formula & space group & system & theory & mean density of states in a window of roughly ±0.2 eV centred on E$_{F}$ [states/eV per atom] & mean magnitude of the group velocity on the Fermi surface [10⁵ m/s] & near-E$_{F}$ spin polarization [%] & largest atomic spin magnetic moment [μ_B] & Drude plasma energy ħω_p averaged over directions [eV] & ω$_{p}$ (basal plane) [eV] \\
\hline
tetragonal Cu1 Ni1 & P4/mmm & on the lattice of IrCu & DFT (PBEsol) & 1.431 & 2.407 & -60.21 & 0.351 & 5.250 & 5.363 \\